Computed values

Task: estimate the HSE03+SOC result for V₃HfCN₂ (Imm2).
Answer: density of states within about 0.2 eV of the Fermi level 0.498 states/eV per atom

Q: What does MS0 give for Al₄P₂BiSb (P-4m2)?
A: The electron effective mass is 0.27 m_e.